[r2SCAN+U and HSE06] YBi2MnO6 (P1): highest LO frequency of the IR-active modes = 676 cm-1
[r²SCAN] SrCuInS3 (P21/m): highest LO frequency of the IR-active modes = 305 cm-1
[r²SCAN] BaGe4O9 (P321): highest LO frequency of the IR-active modes = 901 cm-1
[r2SCAN+U and HSE06] SrFe3(CO3)4 (R3): highest LO frequency of the IR-active modes = 1603 cm-1
[r2SCAN and r2SCAN+rVV10] Rb3TlCl6 (P21/c): highest LO frequency of the IR-active modes = 271 cm-1
[r²SCAN] Ba3Pb2(BO3)3Cl (C2221): highest LO frequency of the IR-active modes = 1314 cm-1
[r2SCAN+U and HSE06] CaLaFeMoO6 (Pc): highest LO frequency of the IR-active modes = 710 cm-1
[r2SCAN+U and HSE06] Ba2V(BO3)2 (C2/m): highest LO frequency of the IR-active modes = 1339 cm-1
[r²SCAN] Mg4B6O12Se (I-43m): highest LO frequency of the IR-active modes = 1145 cm-1
[r2SCAN and r2SCAN+rVV10] MgGaAlTe2Se2 (C2): highest LO frequency of the IR-active modes = 374 cm-1
[r2SCAN+U and HSE06] CsVMo2O8 (P-3m1) (remark: has imaginary modes): highest LO frequency of the IR-active modes = 966 cm-1
[r2SCAN and r2SCAN+rVV10] As2SeS2 (P21/c): highest LO frequency of the IR-active modes = 374 cm-1
[r²SCAN] wurtzite-derived ZnSiN2: highest LO frequency of the IR-active modes = 1022 cm-1
[r2SCAN and r2SCAN+rVV10] ordered Ba0.25Sr0.75Te (Pm-3m): highest LO frequency of the IR-active modes = 160 cm-1
[r²SCAN] Na2HPO4·H2O (P-1): highest LO frequency of the IR-active modes = 3518 cm-1
[r2SCAN+U+rVV10 and PBEsol+U] CsTiI3 (C2/c): highest LO frequency of the IR-active modes = 213 cm-1